Calculated properties

La₃Ni₃Ga (space group Cmcm, No. 63) / r²SCAN / Bader volume averaged over La sites: 23.7 Å3 / Bader volume averaged over Ni sites: 18.8 Å3 / Bader volume averaged over Ga sites: 20.6 Å3
Pd4PtZn5 (space group P4/mmm) / r²SCAN / imaginary part of the interband dielectric function at 3 eV: 9.3 / imaginary part of the interband dielectric function at 5 eV: 6.6
Zr₂CuAl (space group P4/mmm, No. 123) / r²SCAN / mean atoms-in-molecules (AIM) charge on Zr: 0.96 e / mean atoms-in-molecules (AIM) charge on Cu: -1.11 e / mean atoms-in-molecules (AIM) charge on Al: -0.80 e
Pb₄TeBr₆ (space group Cm, No. 8) / r²SCAN+rVV10 / mean atoms-in-molecules (AIM) charge on Pb: 1.12 e / mean atoms-in-molecules (AIM) charge on Te: -0.70 e / mean atoms-in-molecules (AIM) charge on Br: -0.63 e
Mg₆PdSn (space group P4/mmm, No. 123) / r²SCAN / volume per atom: 20.1 A^3/atom
AgBr₂Cl₆ (space group C2/c, No. 15) / r²SCAN+rVV10 / formation energy from the elements: -0.25 eV per atom
Li8PtO6 (space group R-3) / r²SCAN / conduction-band density-of-states effective mass: 7.4 m₀ / effective density of states for electrons at T = 300 K: 5.1e+20 per cm³ / energy separation to the next conduction band: 0.21 eV / hole eff. mass: 2.8 m₀ / valence band DOS mass: 6.5 m₀ / Nv at 300 K: 4.2e+20 per cm³
Ac₂NSeBr (space group C2/m, No. 12) / r²SCAN+rVV10 / energy separation between the two highest valence bands: 0.40 eV
Sr₂CeZrO₆ (space group P2₁/c, No. 14) / r²SCAN shifted to the HSE06 gap / static index of refraction (electronic only): 1.99 / electronic contribution to the dielectric constant: 3.96 / RI at 589 nm: 2.04 / long-wavelength birefringence: 0.014 / refractive-index anisotropy at 589 nm: 0.015 / Abbe value: 30
La₂Cu₅Zn₁₂ (space group R3̄m, No. 166) / r²SCAN / Zn 3d orbital occupancy per atom: 10 / occupied Zn 3d band centre relative to EF: -7.50 eV
La₂Cu₂Ge₃ (space group Cmcm, No. 63) / r²SCAN / Bader volume averaged over La sites: 22.0 Å3 / Bader volume averaged over Cu sites: 15.4 Å3 / Bader volume averaged over Ge sites: 22.8 Å3
ordered Hf₀.₂₅Ti₀.₇₅Zn₂ (space group P3m1, No. 156) / r²SCAN / Drude plasma frequency: 3.41 eV / rms Fermi velocity ⟨v_F²⟩^(1/2): 3.75 ×10⁵ m/s / bulk resistivity × electron mean free path: 16.9 ×10⁻¹⁶ Ω m² / minimum plasma frequency: 3.18 eV / highest plasma frequency ωp in any direction: 3.82 eV / resistivity–mean free path product along the best axis: 12.8 ×10⁻¹⁶ Ω m²
Mg₂CoRuP₂ (space group Ibam, No. 72) / r²SCAN (remark: metallic, and in good metals electrons carry most of the heat) / Pugh's ductility index (B/G): 1.84 / longitudinal sound velocity: 6.59 km/s / S-wave velocity VS: 3.70 km/s / average acoustic velocity: 4.11 km/s / Debye temperature TD: 500 K / minimum lattice thermal conductivity: 1.3 W/m-K
KClF₄ (space group I4/mcm, No. 140) / r²SCAN with spin–orbit coupling / valence-band spin splitting Δv: 0.00 meV / k-linear spin-splitting coefficient of the valence band: 0.00 eV Å / SOC-induced conduction-band spin splitting: 0.00 meV / k-linear conduction-band spin-splitting coefficient: 0.00 eV Å
BeZnSn₂As₄ (space group I4̄, No. 82), 119Sn nuclear gamma resonance (NGR) spectrum / r²SCAN / ⟨δ⟩ relative to CaSnO₃ or SnO₂: 1.81 mm/s
ordered TiGe₀.₅Si₁.₅ (space group C222₁, No. 20) / r²SCAN / Ti 3d orbital occupancy per atom: 3.1 / occupied Ti 3d band centre relative to EF: -1.86 eV / Ge 4s orbital occupancy per atom: 1.4 / occupied Ge 4s band centre relative to EF: -8.68 eV / Ge 4p orbital occupancy per atom: 2.8 / occupied Ge 4p band centre relative to EF: -4.02 eV
Ba₂PtTiO₆ (space group Fm3̄m, No. 225) / r²SCAN / electron effective mass: 0.41 m₀
Ba₂Ag₅Au₁₂ (space group R3̄m, No. 166) / r²SCAN / volume per atom: 20.4 A^3/atom
Rb2PbGeCl6 (space group P1) / r²SCAN+rVV10 / conduction-band density-of-states effective mass: 0.59 m₀ / effective density of states for electrons at T = 300 K: 1.1e+19 per cm³ / energy separation to the next conduction band: 0.20 eV / hole eff. mass: 0.25 m₀ / valence band DOS mass: 0.24 m₀ / Nv at 300 K: 3e+18 per cm³
ZrPdP (space group P6̄2m, No. 189) / r²SCAN / Drude plasma frequency: 2.83 eV / rms Fermi velocity ⟨v_F²⟩^(1/2): 2.68 ×10⁵ m/s / bulk resistivity × electron mean free path: 18.4 ×10⁻¹⁶ Ω m² / minimum plasma frequency: 2.64 eV / highest plasma frequency ωp in any direction: 3.18 eV / resistivity–mean free path product along the best axis: 17.1 ×10⁻¹⁶ Ω m²
MnCo₂ (space group Fd3̄m, No. 227) / r²SCAN / small-sphere absorption in water over the 400–700 nm range: 14 μm²/μm³ / small-sphere absorption in water over the 700–1350 nm range: 5.3 μm²/μm³
Zr₄ZnAs (space group P4/mcc, No. 124) / r²SCAN / nearest-neighbour As–As distance: 2.75 Å / nearest-neighbour Zn–Zn distance: 2.75 Å / shortest Zr–As distance: 2.84 Å
CsMg₂In₂Cl₇ (space group R32, No. 155) / r²SCAN+rVV10 / electron effective mass: 1.10 m₀
NbCoZn2 (space group F-43m) / r²SCAN / reflectivity (450 nm): 58 % / reflectivity (550 nm): 61 % / reflectivity (633 nm): 56 % / reflectivity (650 nm): 57 %